DFT results

O vacancy with added N near the amorphous Al2O3/amorphous InGa3Zn2O8 interface (in the amorphous InGa3Zn2O8, 2.6 Å away from interface 1) was studied in HSE06 (remark: one site in one model), where its net spin moment (charge state +1) equals 0.00 μB, its length of the N atom's shortest bond, to O (charge state +1) equals 1.477 Å and its intrinsic atomic orbital (IAO) charge of the N atom (charge state +1) equals -0.81 e.

The reaction HfCp2Cl2 → C10H9Cl2Hf* + H* (by C-H scission; HfCp2Cl2 = dichlorobis(cyclopentadienyl)hafnium) on bare (111) face of copper (slab cell with a surface area of 0.88 nm²) was studied in rev-vdW-DF2//r2SCAN+rVV10 (remark: not checked against measurements), where its reaction energy (from the separated reactants to the adsorbed products) equals -0.19 eV.

Within HSE06, the complex formed by a substitutional arsenic impurity and a substitutional platinum impurity in Si (defect charge -1, total spin 1, approximate point group C3v) (remark: the ground state is unsure; sensitive to the k-mesh) is found to have a net spin on all the As atoms of 0.03 electrons, a net spin on all the Pt atoms of 0.49 electrons and a net spin on all the Si atoms of 1.48 electrons.

the surface reaction (CH3)3CNH2(ads) → CH3C(CH2)(CH3)NH2(ads) + H(ads) on Ru(0001) precovered with 1.9 ethylcyclopentadienyl groups per nm² (lateral cell area: 1.59 nm²) was studied in harmonic transition-state theory on rev-vdW-DF2 (remark: this method missed its lab check on clean surfaces' barriers; any barrier to entering the layer is left out; may be too fast, as any rise to the separated fragments isn't counted), where its log10 of the reaction probability per collision from the gas (300 °C, if the layer doesn't block it) equals -0.7.

the dissociation step *IrH(PF3)4 → *IrH(PF3)3 + *PF3 on the (111) facet of Ir was studied in optB88-vdW//rev-vdW-DF2 (remark: this method puts whole depositions too far uphill), where its reaction energy (each species adsorbed separately) equals -3.16 eV.

Within r2SCAN, a Ga atom (bonded to 4 O; 2.73 Å from the defect) at interstitial H (charge +1; as a hydroxyl; nearest metals Ga at 2.3 Å, Zn at 2.5 Å, In at 2.7 Å, Ga at 2.7 Å and Zn at 2.8 Å) in a-In–Ga–Zn–O with cation ratio In:Ga:Zn = 2:1:1 (remark: not checked against measurements; a learned potential made the glass; without the cell's charged background, about 0.2 eV higher per unit of positive charge; with the core hole its sign may differ) is found to have an initial-state Ga 1s binding-energy shift (relative to its element's mean in the defect-free film) of 0.10 eV and an initial-state Ga 1s binding-energy shift (relative to the same atom without the defect) of 0.23 eV.

The band of the bend of OH bonded to two Al and Hf (the 3rd highest in wavenumber of 3 such; 2 modes per cell) at the reacting site after the step O-H* + Hf(OMe)4 → O-Hf(OMe)3* + MeOH on hydroxylated α-Al2O3(0001) (15.3 bridging OH/nm²) (A_cell = 1.4 nm²) was studied in r2SCAN+rVV10 (remark: not checked against measurements; the product may have lower forms; less sure, as it couples to atoms that were held), where its infrared intensity (per cell, field normal to the surface) equals 13 km/mol.

Cl on S's site in free-standing monolayer 1T-PtS2 was studied in HSE06 (remark: such sites, shapes and spins missed their lab check), where its net spin moment (charge +1) equals 0.0 μB, its distance from the Cl atom to its nearest neighbour, Pt (charge +1) equals 2.50 Å, its Bader charge of the Cl atom (charge +1) equals -0.34 e, its net spin moment (charge 0) equals 1 μB, its distance from the Cl atom to its nearest neighbour, Pt (charge 0) equals 2.45 Å and its Bader charge of the Cl atom (charge 0) equals -0.38 e.